Compound	Symmetry	Case	Functional	Remark	Result
AlGaSSe2	P1	-	PBEsol	-	cell volume per atom 27.1 Å^3/atom
La6InSn2	P-62m	-	PBEsol	-	bulk elastic modulus 48 GPa
Mo2Co5NiAl4	I4/mmm	-	r2SCAN	-	enthalpy of formation -0.31 eV/atom
layered hexagonal MgMoN2	-	-	PBEsol0	-	theoretical smallest valence-to-conduction band gap at the same k-point 3.178 eV
CdSnSeTe	-	sheet, +2% biaxial strain in its plane	LDA	doubtful	CBM depth below vacuum 4.67 eV
ordered Hf0.5Zr0.5Si	P4/mmm	+2% uniaxial deformation along [100]	SevenNet-l3i5 (machine-learned potential)	without LO-TO splitting	ω_max(Γ) 374 1/cm
HfCoSi	Pnma	(001) in-plane biaxial strain of +2.4%	HSE06	-	mean density of states in a window of roughly ±0.4 eV centred on EF 0.478 states/eV per atom
Ca2AlBiO6	Fm-3m	-	r2SCAN+rVV10	-	cell volume per atom 12.0 Å^3/atom
Nb6Fe7	R-3m	at a pressure of 2 GPa	HISS	-	theoretical band gap 0.00 eV
Hf3NbAl12	Im-3m	-	SevenNet-0 (machine-learned potential)	-	lowest q = 0 optical phonon frequency ν_opt (minus sign if imaginary) 60.55 1/cm
SrAuBi	P-6m2	-	HSE06	doubtful: it includes the strain energy of another functional's geometry	enthalpy of formation -0.77 eV/atom
HfSnS2Se2	Cm	-	HSE06+D3(BJ)	doubtful	theoretical smallest valence-to-conduction band gap at the same k-point 1.073 eV